r2SCAN50 predicts that ordered MgSe0.2Te0.8 (I-4m2, tetragonal) (at the lattice parameters of Mg5STe4) has a calculated min. direct gap of 5.481 eV.

revPBE0 predicts that TiSiO4 (Cmmm, orthorhombic) (at the lattice parameters of SnSiO4) has a calculated min. direct gap of 3.352 eV.

DD-r2SCANH gives SrMg2H6 (P4/mmm, tetragonal) (at 16 GPa) a calculated min. direct gap of 4.837 eV.

DD-RSH-CAM predicts that PoGa2Se4 (I4/m, tetragonal) has a calculated min. direct gap of 2.633 eV.

RS-DDH predicts that KSeO2Br (P21/m, monoclinic) has a calculated min. direct gap of 2.873 eV.

RS-DDH predicts that Rb2TaSI5 (I4mm, tetragonal) (at the lattice parameters of Rb2TaSBr5) has a calculated min. direct gap of 1.683 eV.

HSE06 predicts that AlNbO4 (P2/c, monoclinic) ((100) in-plane biaxial strain of +2%, no out-of-plane cell relaxation) has a calculated min. direct gap of 4.782 eV.

HSE06 predicts that AgPN2 (I-42d) (at 4 GPa) has a calculated min. direct gap of 4.285 eV.

HISS predicts that TlHfS2Cl (P21/m) has a calculated min. direct gap of 2.582 eV.

MN12-SX gives SiH (P-3m1, trigonal) a calculated min. direct gap of 2.803 eV.

PBEsol predicts that NaScPoTe (R-3m) has a calculated min. direct gap of 0.980 eV.

When GeO2 (P42/mnm) is measured, the band gap is 4.68 eV (rutile). B3LYP gives rutile GeO2 a calculated min. direct gap of 3.962 eV.